Computed values

Formula  Symmetry  Functional  Remark  Formation energy [eV per atom]  experiment
BaSrAuGa  R3m  PET-MAD-S 1.6 (machine-learned potential)  -  -0.60  -
tetragonal InPtAl<sub>5</sub>  No. 123  DFT-HSE06  doubtful: it includes the strain energy of another functional's geometry  -0.29  -
Ca2MgPAs  Cmc21  r2SCAN+D3(BJ)  doubtful: it includes the strain energy of another functional's geometry  -1.27  -
cubic K<sub>3</sub>AuO  No. 221  DFT (LDA)  -  -0.80  -
cubic SrF<sub>2</sub>  No. 225  DFT-r2SCAN  -  -4.26  formation enthalpy -289 kcal/mol (298 K)
cubic NbMn  No. 221  DFT-r2SCAN  -  0.00  -
monoclinic YLu<sub>2</sub>F<sub>3</sub>Br<sub>6</sub>  No. 12  SevenNet-l3i5+D3(BJ) (machine-learned potential)  -  -2.79  -
hexagonal Y<sub>3</sub>Cu<sub>3</sub>SiGe<sub>2</sub>  No. 189  DFT-HSE06  -  -0.74  -
cubic BaCaAuAs  No. 216  WC  -  -0.91  -
tetragonal Hf<sub>4</sub>NiCu  No. 123  SevenNet-0 (machine-learned potential)  -  -0.23  -
trigonal HfZr<sub>3</sub>C<sub>2</sub>As<sub>2</sub>  No. 156  DFT-r2SCAN  -  -1.17  -
rhombohedral Mg<sub>2</sub>Zn<sub>3</sub>S<sub>4</sub>Te  No. 160  DFT (LDA)  doubtful: it includes the strain energy of another functional's geometry  -0.92  -
orthorhombic Ru<sub>2</sub>IrAg  No. 47  DFT-HSE06  doubtful: it includes the strain energy of another functional's geometry  0.46  -
CuAgSO4  I-4  DFT-PBEsol  -  -0.89  -
tetragonal BaHfN<sub>2</sub>  No. 122  DFT (LDA)  -  -1.61  -
Si2Al3  R-3m  DFT-HSE06  doubtful: it includes the strain energy of another functional's geometry  0.25  -
HfNb2Pt  P42/mmc  rSCAN  doubtful: it includes the strain energy of another functional's geometry  -0.52  -
orthorhombic TaWMoSi<sub>6</sub>  No. 42  DFT-HSE06  -  -0.44  -
cubic KVCl<sub>6</sub>  No. 216  DFT-PBEsol  -  -1.30  -
monoclinic Li<sub>3</sub>BiSe<sub>3</sub>S  No. 8  BEEF-vdW  -  -0.76  -
hexagonal TiVAlN  No. 187  MS2  -  -1.02  -
tetragonal LaAg<sub>2</sub>GeSi  No. 107  DFT-PBEsol  -  -0.53  -
orthorhombic InSbO<sub>3</sub>  No. 33  r2SCAN+D4  doubtful: it includes the strain energy of another functional's geometry  -1.53  -
LiHfCu4  F-43m  DFT-HSE06  -  -0.04  -